1. B1 InSe, (001) plane strained biaxially by +2.25%, remaining dimensions unchanged: vdW-DF3-opt2 softest optical mode frequency at q = 0 (negative if unstable) 66.79 1/cm
2. NiAs-type IrSn: LDA softest optical mode frequency at q = 0 (negative if unstable) 106.4 1/cm
3. tetragonal Al2 N1 P1 in P-4m2: PET-OMat-S (machine-learned potential) softest optical mode frequency at q = 0 (negative if unstable) 115.7 1/cm
4. orthorhombic Au1 Co2 Fe2 Ti1 in Imm2, +1% biaxial strain parallel to (001): EAM (force field) softest optical mode frequency at q = 0 (negative if unstable) 72.89 1/cm
5. tetragonal Cr1 Hf4 in I4/m: GGA-PBEsol softest optical mode frequency at q = 0 (negative if unstable) 37.35 1/cm
6. rhombohedral Al1 Se1 in R-3m: rVV10 softest optical mode frequency at q = 0 (negative if unstable) 64.01 1/cm
7. monoclinic Li2 O3 Pt1 in C2/m, pressurized to 15 GPa: r²SCAN+D3(BJ) softest optical mode frequency at q = 0 (negative if unstable) 169.6 1/cm, average electronic part of the relative permittivity 5.123, long-wavelength index of refraction (isotropic average) 2.264
8. orthorhombic Ge1 Si6 Sn1 in Pmm2, pressurized to 3 GPa: GGA-PBEsol softest optical mode frequency at q = 0 (negative if unstable) 63.33 1/cm
9. orthorhombic Al1 As3 Ga3 N1 in Pmm2: r²SCAN softest optical mode frequency at q = 0 (negative if unstable) 75.38 1/cm
10. monoclinic Ag1 O5 P1 Zr1 in C2/c: GGA-PBEsol softest optical mode frequency at q = 0 (negative if unstable) -26.23 1/cm, average electronic part of the relative permittivity 4.000, long-wavelength index of refraction (isotropic average) 2.000
11. rhombohedral I6 Mn1 Na2 Sn1 in R3: HSE softest optical mode frequency at q = 0 (negative if unstable) 37.33 1/cm
12. tetragonal Co2 Pt1 Ti1 in P4/mmm, (001) plane strained biaxially by -2.25%, remaining dimensions unchanged: SevenNet-l3i5 (machine-learned potential) softest optical mode frequency at q = 0 (negative if unstable) 29.12 1/cm
13. tetragonal Hf1 Ru1 Zn1 Zr1 in I4/mmm, at the lattice parameters of HfNbRuZn: PET-MAD-S 1.6 (machine-learned potential) (remark: doubtful: it relaxed to a cell whose proportions differ from the given one's by over 8%) softest optical mode frequency at q = 0 (negative if unstable) 95.03 1/cm
14. tetragonal Hf1 Si2 V2 Zr1 in I4mm, at the lattice parameters of HfZrNb2Si2: GGA-PBEsol softest optical mode frequency at q = 0 (negative if unstable) 114.2 1/cm
15. Hf2AlC MAX phase: r²SCAN softest optical mode frequency at q = 0 (negative if unstable) 54.47 1/cm
16. hexagonal-diamond Ge in P6_3/mmc: Tersoff (force field) softest optical mode frequency at q = 0 (negative if unstable) 110.9 1/cm
17. orthorhombic O2 Sr1 in Cmcm, uniaxially strained by -2% along [100]: GGA-PBEsol softest optical mode frequency at q = 0 (negative if unstable) 98.32 1/cm, average electronic part of the relative permittivity 2.871, long-wavelength index of refraction (isotropic average) 1.694
18. tetragonal Ir2 Ni1 Pt1 in I-4m2, +0.75% biaxial strain parallel to (001): HSE softest optical mode frequency at q = 0 (negative if unstable) 141.9 1/cm
19. rhombohedral F6 Sn1 Sr1 in R-3: r²SCAN softest optical mode frequency at q = 0 (negative if unstable) 34.10 1/cm, average electronic part of the relative permittivity 1.812, long-wavelength index of refraction (isotropic average) 1.346, optical birefringence (extraordinary minus ordinary) 0.002
20. trigonal Al2 Co1 Cu1 Ni1 in P3m1, strained +1.5% in shear between [0001] and [1-100]: GGA-PBEsol softest optical mode frequency at q = 0 (negative if unstable) 139.7 1/cm
21. orthorhombic Au2 Bi1 Cs4 P1 in Amm2: PET-MAD-S 1.6 (machine-learned potential) softest optical mode frequency at q = 0 (negative if unstable) 29.74 1/cm
22. monoclinic Ge2 S3 Se1 in Pm, +1% biaxial strain parallel to (100): r²SCAN+rVV10 softest optical mode frequency at q = 0 (negative if unstable) 100.3 1/cm
23. monoclinic As1 Ga1 In5 P1 Sb4 in Cm, uniaxially strained by -0.5% along [100]: PET-MAD-S 1.6 (machine-learned potential) softest optical mode frequency at q = 0 (negative if unstable) 36.88 1/cm
24. orthorhombic Al2 As1 O8 P1 in Cmmm, strained +2.4% in shear between [001] and [100]: GGA-PBEsol softest optical mode frequency at q = 0 (negative if unstable) 176.1 1/cm